Calculated properties

| compound | symmetry | case | method | remark | ⁵⁹Co principal hyperfine coupling constant (smallest in magnitude) [MHz] | principal component of A(⁵⁹Co) with intermediate magnitude [MHz] | largest-magnitude ⁵⁹Co principal HFCC A_ii [MHz] | ⁵⁹Co isotropic HFC constant (core-electron contribution) [MHz] |
|---|---|---|---|---|---|---|---|---|
| AlN | - | cobalt dopant on an aluminum site, charge +1, spin 5/2, about C3v symmetry, nucleus: Co with 4 N at 1.90 Å, part of the defect and with the most spin | HSE06 | transition-metal guests' couplings missed their lab check; the orbital term is left out, and may be large | -138 | -141 | -141 | -155 |
| HfSiO4 | I41/amd | Co on Hf's site, charge -3, spin 1, about C2v symmetry, nucleus: Co with 6 O at 2.15 to 2.28 Å, part of the defect and with the most spin | HSE06 | transition-metal guests' couplings missed their lab check; the orbital term is left out, and may be large | -164 | -200 | -230 | -244 |